Within hybrid DFT (HSE06), Sr2PbRuO6 (space group P4/mmm) is found to have a magnetic moment per atom of 0.25 μB per atom. rutile VO2 (space group P42/mnm) (+2.25% biaxial strain in the (110) plane) was studied in DFT-PBEsol, where its magnetic moment per atom equals 0.33 μB per atom.